A neutral Sr vacancy (V_Sr) in Ni2 Si2 Sr1 (I4/mmm, #139) (25-atom supercell, elemental reference states) was studied in r²SCAN+rVV10, where its formation energy equals 3.82 eV.
the Au3 Sc1 (100) surface (Pmmn, #59) (film thickness 4.8 Å) was studied in DFT-r2SCAN, where its mean nearest-neighbour (NN) spacing equals 2.788 Å, its z_max − z_min of the slab's atomic positions equals 3.045 Å and its shortest interatomic contact equals 2.739 Å.
The (10-11) surface of Sb3Te2 (R-3m) (10.9 Å film) was studied in vdW-DF-C09, where its density of states within about 0.2 eV of the Fermi energy equals 0.342 states/eV per atom.
Neutral O at an interstitial site (O_i) in Ga1 Ni1 Sn1 (F-43m, #216) (24-atom supercell, elemental reference states) was studied in DFT-PBEsol, where its formation energy equals 1.09 eV.
A neutral Mg interstitial in Mg3Zr (P4/mmm) (32-atom cell) was studied in DFT-r2SCAN (remark: doubtful: the result may have an error that comes from the set-up or the analysis), where its largest atomic shift in the host crystal equals 2.508 Å.
Within DFT-HSE06, Ba1 In2 Ir1 (R3m, #160) (remark: doubtful: it includes the strain energy of another functional's geometry) is found to have a formation energy per atom of -0.37 eV per atom.
A neutral Cd vacancy (V_Cd) (site 1 of 2) in ordered Mg0.25Cd0.75Te (I-42m, #121) (40-atom supercell, elemental reference states) was studied in MACE-MPA-0 (machine-learned potential), where its formation energy equals 1.20 eV.
the C1 V3 (100) surface (Pmmn, #59) (film thickness 10.4 Å) was studied in HISS, where its theoretical band-gap energy equals 0.00 eV.
S on the N site (S_N) (site 3 of 3) in La1 Mg2 N4 Nb1 (Pmn2_1, #31) (on 1 of 16 sublattice sites) was studied in DFT-PBEsol, where its theoretical widest band gap in the vicinity of the Fermi level equals 1.658 eV and its theoretical highest occupied to lowest unoccupied eigenvalue gap equals 0.000 eV.
Sr on the Ba site (Sr_Ba) in Ba1 O6 Pb1 Sn2 (Pmm2, #25) (on 1 of 4 sublattice sites) was studied in DFT-HSE06 (remark: doubtful: it includes the strain energy of another functional's geometry), where its ΔE_sub equals 0.05 eV.
Within MVS, the (11-20) surface of CaCu3 (R-3m) (6.2 Å film) (remark: doubtful) is found to have an electron work function of 3.86 eV.
Within DFT-r2SCAN, the Cr2 La3 N6 (101) surface (I4/mmm, #139) (film thickness 3.7 Å) is found to have a density of states within about 0.2 eV of the Fermi energy of 0.195 states/eV per atom and a spin polarization ratio near the Fermi energy of 100 %.
Y on the Sn site (Y_Sn) in Cu3 Sn1 (P6_3/mmc, #194) (on 1 of 6 sublattice sites) was studied in DFT-HSE06, where its density of states within about 0.4 eV of the Fermi energy equals 0.238 states/eV per atom.
Neutral B at an interstitial site (B_i) in Ag2 Au9 Sr3 (C2/m, #12) (28-site supercell) was studied in DFT-r2SCAN (remark: doubtful), where its density of states within about 0.4 eV of the Fermi energy equals 0.308 states/eV per atom.
A neutral Mg vacancy (V_Mg) in Mg1 S4 Y2 (Cmc2_1, #36) (28-atom supercell, elemental reference states) was studied in DFT-r2SCAN (remark: doubtful: it includes the strain energy of another functional's geometry), where its formation energy equals 6.03 eV.
Within DFT-HSE06, the Ga2 Ni8 Sb1 (001) surface (C2/m, #12) (film thickness 16.4 Å) is found to have an electron work function of 4.42 eV.